{"formula": "tetragonal AgHg₂InTe₄", "sg": "I4̄2m, #121", "case": "neutral point defect V(In), In-rich", "xc": "r²SCAN+rVV10", "E_form [eV]": 2.25}
{"formula": "CoNi7Si8", "sg": "P-1", "case": "neutral Si vacancy, site 2i at 0.32 0.24 0.88, Si-rich", "xc": "r²SCAN", "E_form [eV]": 1.92}
{"formula": "tetragonal AgZn₂AlSe₄", "sg": "I4̄2m, #121", "case": "neutral point defect V(Zn), Zn-rich", "xc": "r²SCAN", "E_form [eV]": 3.33}
{"formula": "tetragonal BaNd₂Mn₂O₇", "sg": "I4/mmm, #139", "case": "neutral point defect V(Nd), Nd-rich", "xc": "r²SCAN+U", "E_form [eV]": 7.02}
{"formula": "orthorhombic Y₆Pd₂Ag", "sg": "Immm, #71", "case": "neutral point defect V(Ag), 2d position, fractional coordinates 0.5, 0, 0.5, Ag-rich chemical potential", "xc": "r²SCAN", "E_form [eV]": 1.33}
{"formula": "cubic Ba₄SiP₄", "sg": "P4̄3n, #218", "case": "neutral point defect V(Ba), 8e (0.15, 0.15, 0.15), Ba-rich environment", "xc": "r²SCAN+rVV10", "E_form [eV]": 4.71}
{"formula": "orthorhombic La₆Ni₂Pd", "sg": "Immm, #71", "case": "neutral point defect V(Pd), 2d position, fractional coordinates 0.5, 0, 0.5, Pd-rich chemical potential", "xc": "r²SCAN", "E_form [eV]": 2.07}
{"formula": "W2Se3S", "sg": "P-6m2", "case": "neutral W vacancy, site 1a at 0 0 0, W-rich", "xc": "r²SCAN+rVV10", "E_form [eV]": 5.53}